Computed values

* H elimination from adsorbed cyclo[CH₂CH₂CH₂CHCH] to adsorbed cyclo[CH₂CH₂CHCHCH] plus adsorbed H on the Si-terminated TaSi₂(10-12) surface: optB88-vdW//rev-vdW-DF2 (remark: not checked against measurements) ΔE_rxn (species adsorbed separately) 0.06 eV
* elementary step MoOBr₃* + * → MoBr₃* + O* on Mo₃Si(110) with Si termination: optB88-vdW//rev-vdW-DF2 (remark: this method puts whole depositions too far uphill) ΔE_rxn (species adsorbed separately) -0.12 eV
* OH-terminated amorphous TiO₂ (4.1 OH nm⁻²), reaction O-H* + Ru(EtCp)2 → O-Ru(EtCp)* + EtCpH (Ru(EtCp)2 = bis(ethylcyclopentadienyl)ruthenium), 1.46 nm² supercell: rev-vdW-DF2//r²SCAN+rVV10 (remark: not checked against measurements; one patch of a glass that a learned potential made) reaction energy to the adsorbed products, relative to the separated reactants -0.21 eV, net reaction energy with reactants and products at infinite separation 1.14 eV, by-product desorption energy 1.35 eV
* surface reaction SiICH₃(a) → CH₃(a) + SiI(a) over Si-terminated PtSi(011) (axes b < a < c): r²SCAN+rVV10//rev-vdW-DF2 (remark: not checked against measurements) ΔE_rxn (species adsorbed separately) -0.46 eV